Calculated properties

Q: What does r²SCAN give for Cs2K4Mg2O5 [No. 12]?
A: The distance to the next valence band is 0.00 eV.

Q: What does r²SCAN give for BiAsO4 [I41/amd]?
A: The distance to the next valence band is 0.00 eV.

Task: estimate the r²SCAN+rVV10 result for C6H10AuCl [No. 76].
Answer: distance to the next valence band 0.25 eV

Q: What does r²SCAN give for BaSrLaNbO6 [No. 16]?
A: The distance to the next valence band is 0.00 eV.

Q: What does r²SCAN give for Ra2AgScO4 [No. 123]?
A: The distance to the next valence band is 0.00 eV.

Q: What does r²SCAN+rVV10 give for Cs3AcBi2Se6 [No. 12]?
A: The distance to the next valence band is 0.02 eV.

Q: What does r²SCAN give for In6MoO12 [No. 148]?
A: The distance to the next valence band is 0.01 eV.

Task: estimate the r²SCAN result for CaHg2TeO6 [No. 148].
Answer: distance to the next valence band 0.00 eV